Simulation summary

Task: estimate the hybrid DFT (HSE06) result for the (110) ZnIn₂SnP₄ surface (space group I4̄2m, no. 121) (outermost layer P, subsurface 2 In, from the bulk band edges).
Answer: electron affinity χ 4.0 eV

Task: estimate the r2SCAN+rVV10 result for the (001) AuTe₂F surface (space group Cm, no. 8) (outermost layer Te, subsurface Au).
Answer: work function φ 5.6 eV

Q: What does DFT (r2SCAN) give for the (001) Rh₂TiAl surface (space group I4/mmm, no. 139) (outermost layer TiAl, subsurface 2 Rh)?
A: The work function φ is 4.0 eV.

Task: estimate the DFT (r2SCAN) result for the (110) surface of Fe2AlO4 spinel (space group Fd-3m) (ending in half a plane of FeO2 over FeAlO2).
Answer: work function φ 5.1 eV

Task: estimate the r2SCAN with HSE06 band edges result for the point defect Hᵢ in Na₂PdO₂ (space group Immm, no. 71).
Answer: zero-phonon line (ZPL) for hole capture at q = 0 1.67 eV, lattice relaxation energy for hole capture by the 0 charge state 0.89 eV, avg. phonon energy (h⁺ capture at q = 0) 42 meV, Huang–Rhys factor S (lower bound, hole capture, q = 0) 21.2, classical activation barrier to radiationless hole capture at a centre of charge 0 0.17 eV and emission peak energy for radiative hole capture in charge state 0 0.78 eV

Task: estimate the DD-RSH-CAM result for the point defect Va_O in BiGaTeO₆ (space group P312, no. 149) (remark: further charges may be stable).
Answer: (0/2+) defect level above the top of the valence band 1.94 eV and (0/2+) defect level below the bottom of the conduction band 2.49 eV

Q: What does DD-RSH-CAM give for Cl on O's site in Ba5Ta4O15 (space group P-3m1) (site 6i at 0.16 0.84 0.39) (remark: further charges may be stable)?
A: The (0/+) defect level above the top of the valence band is 5.09 eV and the (0/+) defect level below the bottom of the conduction band is 0.54 eV.

Q: What does DD-RSH-CAM give for the point defect Va_O in Sr₂Zn₂O₂SeS (space group P3m1, no. 156) (1c position, (x, y, z) = (2/3, 1/3, 0.94)) (remark: further charges may be stable)?
A: The (+/2+) defect level above the top of the valence band is 1.83 eV, the (+/2+) defect level below the bottom of the conduction band is 2.16 eV, the (0/+) defect level above the top of the valence band is 2.30 eV and the (0/+) defect level below the bottom of the conduction band is 1.69 eV.

Q: What does r2SCAN+rVV10 give for the (114) Mg₄Te₃Se surface (space group P4̄m2, no. 115) (outermost layer Mg₄Te₃Se, subsurface Mg₄Te₃Se)?
A: The computed surface electronic gap is 2.76 eV.

Q: What does hybrid DFT (HSE06) give for Hᵢ–Va_O in bixbyite In₂O₃?
A: The binding energy E_b (Fermi level at the host's own trapped hole's level, energy released on pairing) is -0.54 eV and the binding energy E_b (E_F at midgap, energy released on pairing) is -0.54 eV.

Task: estimate the r2SCAN+rVV10 result for SiAsSe (space group Pnna).
Answer: monolayer thickness t (top to bottom atomic plane) 3.28 Å, bulk interlayer spacing 6.02 Å and shortest interatomic distance between layers 3.72 Å

Task: estimate the hybrid DFT (HSE06) result for the point defect Se_P in Cd₂GeP₄ (space group Pnma, no. 62) (4c site (0.1, 0.25, 0.96)).
Answer: (0/+) defect level above the top of the valence band 1.24 eV and (0/+) defect level below the bottom of the conduction band 0.02 eV